DD-PBE0 gives interstitial chlorine in amorphous indium gallium zinc oxide (In:Ga:Zn = 4:1:1) (remark: a learned potential made the glass; not checked against measurements; a lower hop is often missed; one hop doesn't show how mobile it is) a site-to-site σ of the lowest single-hop barrier, Cl moving in charge state -1 of 0.46 eV.
HISS predicts that the chlorine-on-oxygen substitutional defect in amorphous indium-gallium-zinc oxide (In:Ga:Zn molar ratio of 3:2:1) (remark: a learned potential made the glass; not checked against measurements; a lower hop is often missed; one hop doesn't show how mobile it is; the sites that gave a value needn't be typical) has a site-to-site σ of the lowest single-hop barrier, Cl moving in charge state +1 of 1.27 eV.
HSE gives an O vacancy capturing one H in amorphous In-Al-O (In:Al = 2:1) (remark: a learned potential made the glass; not checked against measurements; in r2SCAN it would probably ionise first at some sites) a σ(E_a,min) over sites for a single metal-to-metal H hop, q = +1 of 0.38 eV.
HISS predicts that Cl on O's site in amorphous In-Ga-Zn oxide (In:Ga:Zn = 10:1:1) (remark: a learned potential made the glass; not checked against measurements; a lower hop is often missed; one hop doesn't show how mobile it is) has a site-to-site σ of the lowest single-hop barrier, Cl moving in charge state +1 of 0.75 eV.
DD-PBE0 predicts that hydrogen substituting for oxygen (H_O) in a-InGaZnO4 at a low density of 5.24 g/cm³ (remark: a learned potential made the glass; not checked against measurements) has a σ_sites of the minimum single-hop barrier for H moving from a metal to a hydroxyl, q = +1 of 0.33 eV.
DD-PBE0 gives an O vacancy occupied by two H in amorphous Ga-Zn oxide with Ga:Zn = 1:5 (remark: a learned potential made the glass; not checked against measurements) a standard deviation across sites of the minimum single-step activation energy for 2 M–H → M–H + OH (M = metal, q = 0) of 0.48 eV and a standard deviation σ over sites of the smallest single-jump barrier from two H on metal atoms to molecular H2 in the 0 charge state of 0.33 eV.
HSE predicts that an O vacancy in amorphous In-Sb oxide (In:Sb = 5:1) (remark: a learned potential made the glass; not checked against measurements) has a site-to-site spread (SD) of the lowest single-jump vacancy barrier, q = +2 of 0.22 eV.
HSE predicts that a-In-Si-O (In:Si = 14:1) containing an H_i defect (remark: a learned potential made the glass; not checked against measurements; in r2SCAN it would probably ionise first at some sites) has a σ(E_a,min) over sites for a single metal-to-metal H hop, q = -1 of 0.29 eV.
r²SCAN predicts that interstitial H in amorphous In-Ga-Zn oxide (In:Ga:Zn = 5:1:3) (remark: a learned potential made the glass; not checked against measurements) has a standard deviation among sites of the lowest single-hop oxygen-to-oxygen proton hopping barrier, charge state +1 of 0.23 eV.
HSE06 (relaxed in HSE06) predicts that interstitial F in amorphous In-Zn oxide (In:Zn = 1:5) (remark: a learned potential made the glass; not checked against measurements; a lower hop is often missed; one hop doesn't show how mobile it is) has a site-to-site σ of the lowest single-hop barrier, F moving in charge state -1 of 0.43 eV.
HSE06 (relaxed in HSE06) predicts that an O vacancy occupied by two H in amorphous In-Zn oxide with In:Zn = 2:1 (remark: a learned potential made the glass; not checked against measurements; in r2SCAN it would probably ionise first at some sites) has a σ(E_a,min) over sites for a single metal-to-metal H hop, q = 0 of 0.45 eV.
HSE predicts that an O vacancy holding one H in amorphous In-Sn-Zn oxide (In:Sn:Zn = 1:1:1) (remark: a learned potential made the glass; not checked against measurements; in r2SCAN it would probably ionise first at some sites) has a σ_sites of the minimum single-hop barrier for H moving from a metal to a hydroxyl, q = +1 of 0.35 eV and a σ(E_a,min) over sites for a single metal-to-metal H hop, q = +1 of 0.48 eV.
r²SCAN predicts that oxygen vacancy in amorphous mixed In–La oxide, metal ratio In:La = 5:1 (remark: a learned potential made the glass; not checked against measurements) has a site-to-site spread (SD) of the lowest single-jump vacancy barrier, q = +2 of 0.18 eV.
HSE gives H_O (one H on an O site) in amorphous In-Hf-Zn oxide with In:Hf:Zn = 3:1:2 (remark: a learned potential made the glass; not checked against measurements) a σ_sites of the minimum single-hop barrier for H moving from a metal to a hydroxyl, q = +1 of 0.28 eV and a σ(E_a,min) over sites for a single metal-to-metal H hop, q = +1 of 0.52 eV.
HISS gives interstitial Cl in amorphous Ga-Zn oxide (Ga:Zn = 2:1) (remark: a learned potential made the glass; not checked against measurements; a lower hop is often missed; one hop doesn't show how mobile it is) a site-to-site σ of the lowest single-hop barrier, Cl moving in charge state -1 of 0.31 eV.
HISS gives V_O in amorphous In-Ga-Zn-O (In:Ga:Zn = 2:1:1 at. ratio) (remark: a learned potential made the glass; not checked against measurements) a site-to-site spread (SD) of the lowest single-jump vacancy barrier, q = +2 of 0.26 eV.